DFT results

| Compound | Space group | System | Method | Remark | Result |
|---|---|---|---|---|---|
| 4H-SiC(000-1), with one F on each top C atom | - | etch step (*Si)3CF + F(g) → (*Si)2CF2 + *Si• (F• breaking the C-Si back bond, from the C side), 0.98 nm² cell | r2SCAN+rVV10 | not checked against measurements; on the hexagonally stacked one of this polytype's two terraces | adsorption energy of the reactant in the initial state, negative when bound -0.11 eV |
| short-circuited IrO2(100)/Pca2_1-Hf0.5Zr0.5O2(001)/IrO2(100) heterostructure with each electrode terminated by its O plane | - | 8 cation planes thick, ordered alloy, rutile IrO2 strained to fit the film, abrupt single-domain model, polarization counted from cubic fluorite, with 1 O added for each outermost cation at its top interface | LDA on r2SCAN+rVV10 geometries | not checked against measurements; carriers spilled into the film in r2SCAN+rVV10, so barriers and fields reflect a pinned band edge, not the interface; such voltages were far off in lab checks, mostly with the wrong sign | V_built-in (top-electrode minus bottom-electrode electron barrier, zero electric displacement) 1.73 V |
| CuPd | Pm-3m | cleavage on the (111) plane, cut between atomic planes 0.86 Å apart, with Cu outermost on one side and Pd on the other | r2SCAN | - | normal traction T_n at rigid opening δ = 1.4 Å 15.5 GPa; normal traction T_n at rigid opening δ = 1.9 Å 9.54 GPa; normal traction T_n at rigid opening δ = 2.6 Å 4.15 GPa; normal traction T_n at rigid opening δ = 3.6 Å 0.98 GPa |
| polar o-phase (Pca21) ZrO2 (011) film with 12 layers of metal ions and vacuum on both sides | - | polar axis c, with 3 H2O taken up on each face and 1 × (H⁺ taken off on the positive face and H⁺ added on the negative face) per 38 Å² cell | r2SCAN+rVV10 | not checked against measurements | surface energy σ (mean of both faces, relative to the crystal and free H2O at 0 K) -0.12 J/m2; relative energy (references: bulk monoclinic P21/c and free H2O, 0 K) 12.1 meV per cation |